Calculated properties

Q: What does transition-state theory on rev-vdW-DF2//r²SCAN+rVV10 give for the reaction O-H* + Ru(dmpd)2 → O-Ru(dmpd)* + Hdmpd (Ru(dmpd)2 = bis(2,4-dimethylpentadienyl)ruthenium) at a full inhibitor layer of (dimethylamino)trimethylsilane (bound by SiMe3(NMe2) + H* → SiC3H9* + C2H7N; 2.8 per nm²), less one molecule per cell, on amorphous SiO2 with 4.1 OH per nm² (1.45 nm² cell, gas at 10 Pa) (remark: not checked against measurements; one patch of a glass that a learned potential made; the slab has a lower form; with estimated vibrations)?
A: The log10 of the net rate per site in s⁻¹ at 150 °C, ignoring competing reactions is -10.8, the log10 of the net rate per site in s⁻¹ at 250 °C, ignoring competing reactions is -9.0 and the log10 of the net rate per site in s⁻¹ at 350 °C, ignoring competing reactions is -7.7.

Q: What does r²SCAN on r²SCAN+rVV10 geometries give for intact adsorbed PH3 on hydroxylated monoclinic HfO2(-111), with 2.3 terminal OH and 2.3 bridging OH per nm² (coverage 0.76 per nm²)?
A: The ΔE_vac (adsorbate-covered minus adsorbate-free surface) is -0.35 eV.

Q: What does RPA@PBEsol//r²SCAN+rVV10 give for adsorbed PH3 on bare Ru(0001) (molecular adsorption, coverage 0.99 nm⁻²) (remark: not checked against measurements; at best metastable, as a reacted form is lower in r2SCAN+rVV10)?
A: The adsorption energy E_ads (negative = exothermic) is -1.55 eV.

Task: estimate the r²SCAN with HSE06 band edges + a polaron self-interaction correction result for Sr on Si's site in alpha-Si3N4 in P31c (on the 6c site with 4 N neighbours at a mean 1.74 Å, with the pure elements as reservoirs) (remark: not converged with the cell's size; not checked against measurements).
Answer: defect formation energy E^f for a mid-gap Fermi level 4.07 eV and most stable charge state with the Fermi level at midgap -1 e